r2SCAN + Landauer transport gives Co substituting for Ru at the Σ3 (111)[1-10] symmetric tilt grain boundary in CsCl-type RuAl (1.62 solute atoms per nm²) (remark: this method missed its lab check on pure metals' clean boundaries; the functionals differ widely on the added resistance; what a magnetic solute adds depends strongly on the functional; the functionals differ on the solute's moment; may not be converged) a Δγ_GB (specific resistance change from the clean GB) of 0.11 fΩ m², a resistance–area product (RA) of 1.61 fΩ m², a mean electron reflection probability of 69.2 % and a Landauer conductance per unit area of 0.4286 ×10¹⁵ S/m².

r2SCAN + Landauer transport gives O at the asymmetric 61.9° grain boundary (1 -5 5)/(-7 -1 1) (Σ17) in bcc Mo (energetically lowest configuration sampled, 1.41 solute atoms per square nanometre) (remark: this method missed its lab check on pure metals' clean boundaries; the solute changed the boundary's structure) a Δγ_GB (specific resistance change from the clean GB) of 0.115 fΩ m², a resistance–area product (RA) of 1.07 fΩ m², a mean reflection coefficient for electrons arriving from the (1 -5 5) grain of 55.0 %, a mean reflection coefficient for electrons arriving from the (-7 -1 1) grain of 57.4 % and a Landauer conductance per unit area of 0.5267 ×10¹⁵ S/m².

LAK + Landauer transport predicts that fcc Cu Σ5 (310)[001] symmetric tilt grain boundary with Si segregant (replacing Cu, 2.47 solute atoms per nm²) (remark: the same calculation in r2SCAN missed its lab check on pure metals' clean boundaries; may not be converged) has a Δγ_GB (specific resistance change from the clean GB) of 0.126 fΩ m², a resistance–area product (RA) of 0.283 fΩ m², a mean electron reflection probability of 24.4 % and a Landauer conductance per unit area of 0.8625 ×10¹⁵ S/m².

LAK + Landauer transport predicts that fcc Ir Σ5 (310)[001] symmetric tilt grain boundary with B segregant (interstitial site, solute coverage 4.28 atoms/nm²) (remark: the same calculation in r2SCAN missed its lab check on pure metals' clean boundaries; may not be converged) has a Δγ_GB (specific resistance change from the clean GB) of -0.027 fΩ m², a resistance–area product (RA) of 0.792 fΩ m², a mean electron reflection probability of 61.5 % and a Landauer conductance per unit area of 0.7760 ×10¹⁵ S/m².

LAK + Landauer transport gives Al on Si sites of the (011) twin boundary in the C54 polymorph of TiSi2 (solute density 3.53 per nm², axis labels chosen so that a < b < c) (remark: the same calculation in r2SCAN missed its lab check on pure metals' clean boundaries; the solute hardly binds there; the solute's site lies off the boundary plane; may not be converged) a Δγ_GB (specific resistance change from the clean GB) of 0.125 fΩ m², a resistance–area product (RA) of 0.939 fΩ m², a mean electron reflection probability of 36.6 % and a Landauer conductance per unit area of 0.3899 ×10¹⁵ S/m².

r2SCAN + Landauer transport predicts that Zn at the (10-13)[1-210] symmetric tilt grain boundary in hcp Ru (substituting for Ru, 2.25 solute atoms per nm²) (remark: this method missed its lab check on pure metals' clean boundaries; may not be converged) has a Δγ_GB (specific resistance change from the clean GB) of 0.14 fΩ m², a resistance–area product (RA) of 0.459 fΩ m², a mean electron reflection probability of 44.6 % and a Landauer conductance per unit area of 0.9730 ×10¹⁵ S/m².

PBEsol + Landauer transport gives interstitial O at the asymmetric 52.2° grain boundary (3 -4 0)/(2 -11 10) (Σ75) in fcc Rh (site ranked 3 of 164 from the most stable by a learned potential, 0.92 solute atoms per nm²) (remark: the same calculation in r2SCAN missed its lab check on pure metals' clean boundaries) a Δγ_GB (specific resistance change from the clean GB) of -0.002 fΩ m², a resistance–area product (RA) of 0.421 fΩ m², a mean reflection coefficient for electrons arriving from the (3 -4 0) grain of 49.6 %, a mean reflection coefficient for electrons arriving from the (2 -11 10) grain of 49.1 % and a Landauer conductance per unit area of 1.172 ×10¹⁵ S/m².

PBEsol + Landauer transport gives Si substituting for Co at the Σ3 (112)[1-10] symmetric tilt grain boundary in fluorite CoSi2 (2.89 solutes per nm² of boundary) (remark: the same calculation in r2SCAN missed its lab check on pure metals' clean boundaries; the solute changed the boundary's structure; may not be converged) a Δγ_GB (specific resistance change from the clean GB) of 0.12 fΩ m², a resistance–area product (RA) of 1.72 fΩ m², a mean electron reflection probability of 58.5 % and a Landauer conductance per unit area of 0.3393 ×10¹⁵ S/m².